bare Ir(111), surface Ir atom (bonded to 9 Ir, and to Cu of the adsorbate; level with the adsorbate-free surface's top heavy atom; one of 3 alike) beside the adsorbed product of the step Cu(acac)2 → Cu(acac)* + acac*, coverage 0.98 per nm² by PBEsol ΔSCF on r²SCAN+rVV10 geometries (remark: its lab check passed, but had no case like this; the product may have lower forms) → binding energy of the Ir 4f7/2 photoemission line (zero at the Fermi level, calibrated using one measured line) 60.38 eV, Ir 4f7/2 relative binding energy (substrate line set to zero) -0.43 eV